[HSE06] RbKNaAs (F-43m), constrained to the RbKNaSb lattice: calculated minimum vertical band gap = 0.598 eV
[PBEsol] SiO2 (Ibam), -1.2% biaxial strain in the (010) plane: static dielectric constant κ = 5; vs experiment: unstrained SiO2 (amorphous, silica glass): static permittivity = 3.8 (298 K)